First-principles data

When Ba₃RuO₅ (C2/m) is calculated with r2SCAN, the formation energy is -2.41 eV per atom.
When InTiF6 (P-1) is calculated with r2SCAN+U (remark: the magnetic order is undecided), the magnetic moment is 0.12 μB per atom.
We ran r2SCAN on Gd₂RuO₅ (C2/m) and found that its calculated band gap is 0.06 eV.
We ran r2SCAN on ZrTiCrMn₃(11-22) surface (P6₃mc) and found that its surface energy is 1.94 J/m².